Simulation summary

- amorphous InGaZnO4 generated with a cooling rate of 270 K/ps, O atom (bonded to 2 In and 2 Zn; 2.85 Å from the defect) at an O vacancy (charge +2; the missing O was bonded to 1 In, 1 Ga and 2 Zn; nearest metals In at 2.2 Å, Ga at 2.4 Å, Zn at 2.4 Å, Zn at 2.5 Å and In at 3.6 Å): LAK on r²SCAN geometries (remark: such values missed their lab check; a learned potential made the glass) electric quadrupole coupling constant C_Q of the O-17 nucleus -1.96 MHz
- amorphous indium gallium zinc oxide with an atomic ratio of In:Ga:Zn = 1:1:4, O atom (bonded to 3 Ga at 1.82 to 1.87 Å), undefected host, quenched structure no. 2: r²SCAN with semicore states (remark: such values missed their lab check; a learned potential made the glass) electric quadrupole coupling constant C_Q of the O-17 nucleus 5.40 MHz
- amorphous In-Ga-Zn oxide (In:Ga:Zn = 2:1:1), O atom (bonded to 2 In and 2 Zn at 2.04 to 2.21 Å), defect-free, quenched sample 6: LAK on r²SCAN geometries (remark: such values missed their lab check; a learned potential made the glass; the sign means little, as η is near 1) electric quadrupole coupling constant C_Q of the O-17 nucleus 1.00 MHz
- amorphous indium gallium zinc oxide with an atomic ratio of In:Ga:Zn = 2:2:1, O atom (of a hydroxyl; neighbours Ga at 1.83 Å (which has 4 O), In at 2.18 Å (5 O); H at 0.986 Å; 0.99 Å from the defect) at interstitial H (charge +1; as a hydroxyl; nearest metals Ga at 2.3 Å, Ga at 2.5 Å, Zn at 2.6 Å, In at 2.7 Å and Zn at 3.2 Å): LAK on r²SCAN geometries (remark: such values missed their lab check; a learned potential made the glass) electric quadrupole coupling constant C_Q of the O-17 nucleus 5.85 MHz, EFG tensor asymmetry 0.88